Computed values

1. SiC in P63mc, inversion domain boundary of the type IDB* on (10-10), repeated every 30 Å: TASK on r2SCAN geometries (remark: not checked against measurements; a shift away from the gap comes only from the repetition) theoretical bandgap narrowing -0.011 eV, valence band maximum relative to that of the perfect crystal 0.016 eV, ΔEc relative to the perfect crystal (positive = higher in energy) 0.026 eV
2. BN (boron nitride) in No. 186, Holt-type inversion boundary lying in the (10-10) plane, periodic images 31 Å apart: HSE06 on r2SCAN geometries (remark: not checked against measurements) theoretical bandgap narrowing 1.410 eV, valence band maximum relative to that of the perfect crystal 1.261 eV, ΔEc relative to the perfect crystal (positive = higher in energy) -0.149 eV, theoretical bandgap of the fault-free crystal 6.521 eV
3. BeO (beryllia) in No. 186, (0001) ESF, periodic images 50 Å apart: HSE06 on r2SCAN geometries theoretical bandgap narrowing 0.447 eV, valence band maximum relative to that of the perfect crystal 0.058 eV, ΔEc relative to the perfect crystal (positive = higher in energy) -0.389 eV, theoretical bandgap of the fault-free crystal 9.564 eV
4. InAs (indium(III) arsenide) in No. 216, coherent twin boundary with (111) as the twin plane, rotation-type twin, boundary-to-boundary separation 36 Å: TASK on r2SCAN geometries (remark: not checked against measurements; a shift away from the gap comes only from the repetition) theoretical bandgap narrowing -0.006 eV, valence band maximum relative to that of the perfect crystal 0.004 eV, ΔEc relative to the perfect crystal (positive = higher in energy) 0.010 eV
5. InP (indium(III) phosphide) in No. 186, (0001) ESF, periodic images 51 Å apart: TASK on r2SCAN geometries (remark: not checked against measurements; a shift away from the gap comes only from the repetition) theoretical bandgap narrowing 0.028 eV, valence band maximum relative to that of the perfect crystal -0.003 eV, ΔEc relative to the perfect crystal (positive = higher in energy) -0.032 eV
6. ZnTe (zinc telluride) in No. 216, coherent twin boundary with (111) as the twin plane, rotation twin, +2% biaxial in-plane strain (tension positive), recurring with a period of 35 Å: r2SCAN (remark: not checked against measurements; a shift away from the gap comes only from the repetition) theoretical bandgap narrowing -0.013 eV, valence band maximum relative to that of the perfect crystal -0.006 eV, ΔEc relative to the perfect crystal (positive = higher in energy) 0.007 eV
7. AlSb in F-43m, intrinsic stacking fault on (111), under 2% tensile biaxial strain in the plane, repeated every 49 Å: r2SCAN (remark: not checked against measurements; a shift away from the gap comes only from the repetition) theoretical bandgap narrowing 0.108 eV, valence band maximum relative to that of the perfect crystal -0.005 eV, ΔEc relative to the perfect crystal (positive = higher in energy) -0.112 eV
8. CdTe in F-43m, twin lamella three spacings thick on (111), both faces together, repeated every 57 Å: HSE06 on r2SCAN geometries (remark: not checked against measurements; a shift away from the gap comes only from the repetition) theoretical bandgap narrowing -0.005 eV, valence band maximum relative to that of the perfect crystal 0.002 eV, ΔEc relative to the perfect crystal (positive = higher in energy) 0.006 eV
9. Ge (germanium) in No. 227, coherent twin boundary with (111) as the twin plane, ε⊥ = +3% (tension positive), energies as enthalpies at the resulting constant normal stress, period 34 Å: HSE06 on r2SCAN geometries (remark: not checked against measurements; a shift away from the gap comes only from the repetition) theoretical bandgap narrowing 0.004 eV, valence band maximum relative to that of the perfect crystal 0.015 eV, ΔEc relative to the perfect crystal (positive = higher in energy) 0.010 eV
10. CdSe (cadmium selenide) in No. 216, (110) antiphase boundary, translation state displaced in-plane from the ideal structure, recurring with a period of 30 Å: r2SCAN (remark: not checked against measurements) theoretical bandgap narrowing 0.939 eV, valence band maximum relative to that of the perfect crystal 0.843 eV, ΔEc relative to the perfect crystal (positive = higher in energy) -0.096 eV
11. GaN (gallium(III) nitride) in No. 186, intrinsic I2 fault on the (0001) plane, 2% in-plane biaxial compression, periodic images 47 Å apart: TASK on r2SCAN geometries (remark: not checked against measurements) theoretical bandgap narrowing 0.055 eV, valence band maximum relative to that of the perfect crystal 0.024 eV, ΔEc relative to the perfect crystal (positive = higher in energy) -0.030 eV
12. GaSb in F-43m, coherent twin boundary on (111), a rotation twin, under 2% tensile biaxial strain in the plane, repeated every 35 Å: HSE06 on r2SCAN geometries (remark: not checked against measurements; a shift away from the gap comes only from the repetition) theoretical bandgap narrowing -0.005 eV, valence band maximum relative to that of the perfect crystal 0.001 eV, ΔEc relative to the perfect crystal (positive = higher in energy) 0.006 eV
13. GaP in F-43m, intrinsic stacking fault on (111), under 2% compressive biaxial strain in the plane, repeated every 44 Å: r2SCAN (remark: not checked against measurements; a shift away from the gap comes only from the repetition) theoretical bandgap narrowing 0.006 eV, valence band maximum relative to that of the perfect crystal 0.022 eV, ΔEc relative to the perfect crystal (positive = higher in energy) 0.015 eV
14. AlP (aluminium phosphide) in No. 216, (110) antiphase boundary, translation state displaced in-plane from the ideal structure, recurring with a period of 29 Å: r2SCAN (remark: not checked against measurements) theoretical bandgap narrowing 0.719 eV, valence band maximum relative to that of the perfect crystal 0.646 eV, ΔEc relative to the perfect crystal (positive = higher in energy) -0.073 eV
15. BAs (boron arsenide) in No. 216, intrinsic stacking fault (ISF) on (111), 3% compressive strain normal to the plane, including the work done against the constant normal stress, periodic repeat of 46 Å: r2SCAN (remark: not checked against measurements; a shift away from the gap comes only from the repetition) theoretical bandgap narrowing -0.029 eV, valence band maximum relative to that of the perfect crystal -0.021 eV, ΔEc relative to the perfect crystal (positive = higher in energy) 0.009 eV
16. CdS (cadmium sulphide) in No. 186, intrinsic I2 fault on the (0001) plane, ε⊥ = +3% (tension positive), energies as enthalpies at the resulting constant normal stress, period 49 Å: r2SCAN (remark: not checked against measurements) theoretical bandgap narrowing 0.015 eV, valence band maximum relative to that of the perfect crystal 0.004 eV, ΔEc relative to the perfect crystal (positive = higher in energy) -0.012 eV
17. AlN (aluminum nitride) in No. 216, (111) ESF, periodic images 48 Å apart: HSE06 on r2SCAN geometries theoretical bandgap narrowing 0.128 eV, valence band maximum relative to that of the perfect crystal 0.125 eV, ΔEc relative to the perfect crystal (positive = higher in energy) -0.003 eV, theoretical bandgap of the fault-free crystal 4.544 eV
18. Si in Fd-3m, intrinsic stacking fault on (111), under 2% tensile biaxial strain in the plane, repeated every 44 Å: HSE06 on r2SCAN geometries (remark: not checked against measurements; a shift away from the gap comes only from the repetition) theoretical bandgap narrowing -0.013 eV, valence band maximum relative to that of the perfect crystal -0.010 eV, ΔEc relative to the perfect crystal (positive = higher in energy) 0.003 eV
19. InN in P63mc, I2 stacking fault on (0001), under 3% compressive strain along the plane's normal, counting the work against that constant stress, repeated every 50 Å: TASK on r2SCAN geometries (remark: not checked against measurements) theoretical bandgap narrowing 0.079 eV, valence band maximum relative to that of the perfect crystal 0.026 eV, ΔEc relative to the perfect crystal (positive = higher in energy) -0.052 eV
20. BP (boron phosphide) in No. 216, hexagonal stacking inclusion, four layers thick, on (111), both boundaries taken together, periodic images 50 Å apart: TASK on r2SCAN geometries (remark: not checked against measurements; a shift away from the gap comes only from the repetition) theoretical bandgap narrowing 0.104 eV, valence band maximum relative to that of the perfect crystal 0.148 eV, ΔEc relative to the perfect crystal (positive = higher in energy) 0.044 eV
21. ZnS (zinc sulphide) in No. 216, coherent twin boundary with (111) as the twin plane, rotation twin, 3% compression along the plane normal, enthalpy at that constant normal stress, repeat distance 36 Å: r2SCAN (remark: not checked against measurements; a shift away from the gap comes only from the repetition) theoretical bandgap narrowing -0.016 eV, valence band maximum relative to that of the perfect crystal -0.006 eV, ΔEc relative to the perfect crystal (positive = higher in energy) 0.010 eV